Computed values

PET-MAD-S 1.6 (machine-learned potential) predicts that ScZn2Sb (space group I4/mmm) has an E_f of -0.31 eV atom⁻¹.